{"compound": "RhNaS2", "space_group": "P-3m1", "method": "MACE-MPA-0 (machine-learned potential)", "cell volume per atom [Å³/atom]": 18.6}
{"compound": "ZnLiNaSe2", "space_group": "C2/m", "method": "GGA-PBEsol", "cell volume per atom [Å³/atom]": 21.7}
{"compound": "In4La3Mg2", "space_group": "C2/m", "system": "V_La⁰ (site 2 of 2), 36-atom cell", "method": "r²SCAN", "mean radial displacement of the defect's first coordination shell (positive outward) [angstrom]": -0.144, "greatest distance moved by any host atom [angstrom]": 0.913}
{"compound": "Al9CoMoNb", "space_group": "P312", "method": "vdW-DF-C09", "DOS near EF (about ±0.4 eV) [states/eV per atom]": 0.660}
{"compound": "MoNb2Se6", "space_group": "C2/m", "system": "sheet, 1 layer", "method": "r2SCAN+D3(BJ)", "DOS near EF (about ±0.2 eV) [states/eV per atom]": 0.319}
{"compound": "YbHg", "space_group": "Pm-3m", "system": "Sc substituting for Yb, 1 in 16", "method": "r²SCAN", "energy of substitution [eV]": 0.41}
{"compound": "(100)-oriented PtCa2O4 surface", "space_group": "Pbam", "system": "11.4 Å film", "method": "MACE-MPA-0+D3(BJ) (machine-learned potential)", "surface formation energy [J m⁻²]": 2.01}
{"compound": "GaRh4Sc3", "space_group": "R-3m", "system": "Pt_Rh (8-fold site), 1 in 16", "method": "r2SCAN+SOC", "energy of substitution [eV]": 0.00}
{"compound": "Cd3Mg3SSe5", "space_group": "Cm", "method": "PBEsol+D3", "calculated widest gap in the density of states around EF [eV]": 1.567, "calculated energy gap between occupied and unoccupied states [eV]": 1.567}
{"compound": "PdNi4S8", "space_group": "F-43m", "method": "PET-OMat-S (machine-learned potential)", "E_f [eV per atom]": -0.28}
{"compound": "ZnCr4C2P", "space_group": "P-6m2", "method": "GGA-PBEsol", "lattice parameter a [angstrom]": 2.860, "length of lattice vector c [angstrom]": 11.77, "density [g/cm3]": 6.535, "average nearest-neighbor distance [angstrom]": 2.086, "minimum atomic pair distance r_min [angstrom]": 1.915}
{"compound": "ZnSc2La", "space_group": "P4/mmm", "system": "La_Sc⁰, 32-atom cell, from the pure elements", "method": "r2SCAN+D3(BJ)", "energy of formation [eV]": 0.13}